Calculations on hexagonal-diamond germanium in P6₃/mmc, no. 194 with PBEsol yield a shear modulus (VRH average) of 47.08 GPa, a Hill-averaged Young's modulus of 114.8 GPa, an elastic constant C11 of 136.6 GPa, an elastic constant C12 of 39.60 GPa, an elastic constant C13 of 24.87 GPa and an elastic constant C33 of 159.2 GPa. When Ge (Fd-3m) is measured, the shear modulus is 56.46 GPa and the Young's modulus is 132 GPa.